DFT results

## rutile SnO$_{2}$, Ni on the Sn site, charge -1, spin 3/2, about D2h symmetry, nucleus: Sn with 6 O at 2.04 to 2.09 Å, 3.15 Å from the atom with the most spin, mean of 2 alike
PBEsol on HSE06 geometries results
remark: the ground state is unsure; the isotropic part lacks core polarization
a$_{iso}$(¹¹⁹Sn): 66.7 MHz
anisotropic part (A∥ − a)/2 of the ¹¹⁹Sn hyperfine interaction: -1.63 MHz